Computed values

## Sc$_2$GeSe (R$\bar{3}$m, #166)
DFT (PBEsol) results
density of states within about 0.2 eV of the Fermi level: 0.247 states/eV per atom
mean Fermi velocity: 5.108 10⁵ m/s
Drude plasma energy (mean over directions): 2.921 eV
Drude plasma energy (in the basal plane): 3.068 eV
Drude plasma energy (along c): 2.602 eV
resistivity times mean free path, ρλ (mean over directions): 32.38 10⁻¹⁶ Ω m²

## A15 IrNb$_3$, +0.5% biaxial strain parallel to (001)
vdW-DF3-opt1 results
density of states within about 0.2 eV of the Fermi level: 0.706 states/eV per atom
energy relative to the unstrained cell: 1.060 meV/atom
mean in-plane stress, positive in tension: 2.445 GPa

## SnNbTiHf (P4mm, #99)
rVV10 results
density of states within about 0.2 eV of the Fermi level: 0.734 states/eV per atom
mean Fermi velocity: 3.638 10⁵ m/s

## PtCr$_2$ (Fd$\bar{3}$m, #227)
DFT (r2SCAN) results
density of states within about 0.2 eV of the Fermi level: 1.109 states/eV per atom

## AuMoZr$_2$ (P4/mmm, #123)
HSEsol results
density of states within about 0.2 eV of the Fermi level: 0.606 states/eV per atom
mean Fermi velocity: 4.690 10⁵ m/s

## TaWC$_2$ (Pmm2, #25)
WC results
density of states within about 0.2 eV of the Fermi level: 0.624 states/eV per atom
mean Fermi velocity: 3.658 10⁵ m/s

## Zn$_5$Mg (R32, #155)
DFT (r2SCAN) results
density of states within about 0.2 eV of the Fermi level: 0.206 states/eV per atom
Drude plasma energy (mean over directions): 7.557 eV
Drude plasma energy (in the basal plane): 6.359 eV
Drude plasma energy (along c): 9.509 eV
resistivity times mean free path, ρλ (mean over directions): 11.44 10⁻¹⁶ Ω m²
resistivity times mean free path, ρλ (in the basal plane): 14.75 10⁻¹⁶ Ω m²

## LaInGe (C2/m)
HSE03 results
density of states within about 0.2 eV of the Fermi level: 0.293 states/eV per atom

## SnSi3 (P-6m2), -0.5% uniaxial strain along [0001]
r2SCAN+rVV10 results
density of states within about 0.2 eV of the Fermi level: 0.096 states/eV per atom

## Lu$_4$C$_2$SbAs (P$\bar{6}$m2, #187)
DFT (PBEsol) results
density of states within about 0.2 eV of the Fermi level: 0.273 states/eV per atom
shear modulus (Hill average): 59.19 GPa
Young's modulus (Hill average): 148.6 GPa
elastic constant C11: 164.6 GPa
elastic constant C12: 67.65 GPa
elastic constant C13: 61.28 GPa

## Ga$_2$Zn$_2$YSr (P$\bar{3}$m1, #164)
DFT (PBEsol) results
density of states within about 0.2 eV of the Fermi level: 0.397 states/eV per atom
shear modulus (Hill average): 42.05 GPa
Young's modulus (Hill average): 101.3 GPa
elastic constant C11: 146.8 GPa
elastic constant C12: 24.47 GPa
elastic constant C13: 28.94 GPa

## W$_2$N (P6$_3$/mmc, #194)
DFT (r2SCAN) results
density of states within about 0.2 eV of the Fermi level: 0.572 states/eV per atom

## AgNiY$_2$ (Amm2, #38)
DFT (PBEsol) results
density of states within about 0.2 eV of the Fermi level: 0.669 states/eV per atom
mean Fermi velocity: 3.901 10⁵ m/s

## D022 VAl3 (I4/mmm), +4.5% shear strain between [100] and [001]
DFT (PBEsol) results
density of states within about 0.2 eV of the Fermi level: 0.252 states/eV per atom
mean Fermi velocity: 2.001 10⁵ m/s
energy relative to the unstrained cell: 9.780 meV/atom
shear stress: 4.843 GPa

## Ba$_2$N$_2$H (C2/c, #15)
DFT (r2SCAN) results
density of states within about 0.2 eV of the Fermi level: 0.393 states/eV per atom

## Nb8Cu (I4/mmm)
DFT (r2SCAN) results
density of states within about 0.2 eV of the Fermi level: 1.008 states/eV per atom

## TiSiTa$_2$C$_4$ (P2/m, #10), in the unit cell of TiAlTa$_2$C$_4$
hybrid DFT (HSE06) results
density of states within about 0.2 eV of the Fermi level: 0.263 states/eV per atom

## Sr2RuGa (R3m), -0.75% biaxial strain in the (0001) plane
M06-SX results
density of states within about 0.2 eV of the Fermi level: 0.720 states/eV per atom
mean Fermi velocity: 4.169 10⁵ m/s

## ZnCoMn$_2$ (P4mm, #99)
HSEsol results
density of states within about 0.2 eV of the Fermi level: 0.315 states/eV per atom
spin polarisation near the Fermi level: -15.41 %
largest spin moment on one atom: 4.341 μB

## CdSr (Pm$\bar{3}$m, #221)
SCAN results
density of states within about 0.2 eV of the Fermi level: 0.692 states/eV per atom
mean Fermi velocity: 6.287 10⁵ m/s

## ordered LaZnAl$_2$Si$_{0.5}$Ge$_{0.5}$ (Amm2, #38)
DFT (PBEsol) results
density of states within about 0.2 eV of the Fermi level: 0.512 states/eV per atom

## TiRh7 (Fm-3m), +1% biaxial strain in the (001) plane
r2SCAN+SOC results
density of states within about 0.2 eV of the Fermi level: 0.867 states/eV per atom
energy relative to the unstrained cell: 3.568 meV/atom
mean in-plane stress, positive in tension: 4.081 GPa

## InHfTaC (P$\bar{3}$m1, #164)
MS-PBEl results
density of states within about 0.2 eV of the Fermi level: 0.260 states/eV per atom

## CdPt5Sb (P4/mmm)
hybrid DFT (HSE06) results
density of states within about 0.2 eV of the Fermi level: 0.323 states/eV per atom
shear modulus (Hill average): 62.57 GPa
Young's modulus (Hill average): 169.4 GPa
elastic constant C11: 243.5 GPa
elastic constant C12: 167.3 GPa
elastic constant C13: 166.8 GPa

## TaVPt6 (Cmmm), +2.4% biaxial strain in the (001) plane, other dimensions held
vdW-DF results
density of states within about 0.2 eV of the Fermi level: 0.647 states/eV per atom
spin polarisation near the Fermi level: 28.91 %
largest spin moment on one atom: 1.318 μB

## Y2CoRu3P4 (C222), +2% biaxial strain in the (001) plane
vdW-DF3-opt2 results
density of states within about 0.2 eV of the Fermi level: 0.566 states/eV per atom

## In$_2$NAs (R3m, #160), in the unit cell of In$_2$NP
HSE03 results
density of states within about 0.2 eV of the Fermi level: 0.130 states/eV per atom

## Mg2AuAg (Fm-3m), started as Fm-3m
OFR2 results
density of states within about 0.2 eV of the Fermi level: 0.267 states/eV per atom
mean Fermi velocity: 12.78 10⁵ m/s

## Ni$_2$TaTi$_3$ (Fmm2, #42)
r2SCAN+rVV10 results
density of states within about 0.2 eV of the Fermi level: 1.025 states/eV per atom

## HfMoSi (P-62m)
LDA (VWN) results
density of states within about 0.2 eV of the Fermi level: 1.045 states/eV per atom

## TiNbAu (P4/nmm), +0.8% uniaxial strain along [100]
r2SCAN+rVV10 results
density of states within about 0.2 eV of the Fermi level: 0.853 states/eV per atom
energy relative to the unstrained cell: 0.381 meV/atom
uniaxial stress, positive in tension: 1.012 GPa

## Ge$_3$STe$_5$ (P3m1, #156)
r2SCAN+rVV10 results
remark: doubtful
density of states within about 0.2 eV of the Fermi level: 0.446 states/eV per atom